Computed values

Formula; Space group; Functional; Result
monoclinic Ni2Rh2Zn3; C2/m, No. 12; DFT (r2SCAN); "smallest nickel–nickel separation d_min 2.45 Å; distance between the nearest nickel and zinc atoms 2.48 Å; distance between the nearest nickel and rhodium atoms 2.51 Å; distance between the nearest rhodium and zinc atoms 2.55 Å"
monoclinic C10H14Cl3NO5; P21, No. 4; r2SCAN+rVV10; "distance between the nearest hydrogen and oxygen atoms 0.98 Å; distance between the nearest hydrogen and nitrogen atoms 1.01 Å; distance between the nearest carbon and hydrogen atoms 1.09 Å; distance between the nearest carbon and oxygen atoms 1.22 Å; smallest carbon–carbon separation d_min 1.34 Å; distance between the nearest carbon and chlorine atoms 1.77 Å"